## ScAl7N8 (Cm), interstitial Si, an ordered alloy
DD-RSH-CAM results
nearest-neighbour Si–N distance, charge state 0: 1.67 angstrom